DFT results

[optB88-vdW] SrIrCd4 (space group #51), biaxially strained by -1.5% in the (001) plane: N(E) within ~0.4 eV of EF = 0.435 states/eV per atom
[DFT (PBEsol)] Cd2MgS2Se (space group #44): average volume per atom = 25.1 Å3/atom